Calculated properties

Ti2Si2MoC5 (P3m1), P3m1-type order, 25% pairs of dissimilar atoms / revTPSS / density of states within about 0.4 eV of the Fermi energy 0.313 states/eV per atom